Calculated properties

We ran PBEsol on the (100) face of monoclinic PdNi$_4$ (C2/m) (10.8 Å thick layer) and found that its surface energy per unit area is 2.28 J m⁻².